compound; space group; case; functional; shortest Cu–Se separation, defect charge -2 [angstrom]; off-center displacement of Cu (charge state -2) [angstrom]; shortest Cu–Se separation, defect charge -3 [angstrom]; off-center displacement of Cu (charge state -3) [angstrom]
cristobalite-like germanium diselenide; I-42d, #122; Cu on the Ge site; HSE06; 2.39; 0.01; 2.41; 0.02